Calculated properties

formula	symmetry	system	theory	remark	γ_surf [J/m²]
(010)-oriented Ga2SSeTe surface	Cc	13.7 Å film	GGA-PBEsol	-	0.56
Cu2SiSe3	Cc	(010) surface, 5.8 Å film	DFT-LDA	doubtful: it includes the strain energy of another functional's geometry	0.53
IrCu3	R-3m	(11-20) surface, 5.2 Å film	r2SCAN meta-GGA	-	2.21
(100)-oriented TaPd surface	P4/nmm	6.6 Å film	r2SCAN meta-GGA	-	2.71